First-principles data

KSeS₇ in #8 by LDA => density of electronic states g(E) within roughly 0.2 eV on either side of the Fermi level 0.258 states/eV per atom
V2Ir3Ga in P4/mmm by r2SCAN => bulk resistivity × MFP, c direction 11.68 10⁻¹⁶ Ω m²
platinum nickel silicide PtNi₂Si₄ in #166 by PBEsol => lowest q = 0 optical phonon frequency ν_opt (minus sign if imaginary) 72.92 cm-1
cobalt indium germanide Co₂InGe₂ in #164 by HSE12s+SOC => calculated electronic band gap 0.00 eV